## diamond cubic silicon in No. 227, defect pair of the C interstitial and the C interstitial, charge -1, spin 1/2, about Cs symmetry, nucleus: Si with 4 Si at 2.32 to 2.36 Å, 5.12 Å from the atom with the most spin, mean of 2 alike
hybrid DFT (HSE06) results
remark: the isotropic part lacks core polarization
²⁹Si a_iso: -16.9 MHz
A_dip(²⁹Si) (A∥ = A_iso + 2A_dip): -1.83 MHz